When Cd_Mg in monoclinic Mg-In compound MgIn2 (space group C2/c, no. 15) (site fraction 1/8) is calculated with HSE06 hybrid DFT, the density of states within about 0.4 eV of the Fermi level is 0.359 states/eV per atom. We ran SG4 on Cd_Mg in tetragonal Ba-Mg-Ag compound BaMg2Ag4 (space group I4/mmm, no. 139) (site fraction 1/8) and found that its density of states within about 0.4 eV of the Fermi level is 0.392 states/eV per atom.